Computed values

Calculations on Ag₂AsCuO₄ in P1 with DFT-HSE06 yield a calculated VBM–CBM gap of 1.08 eV.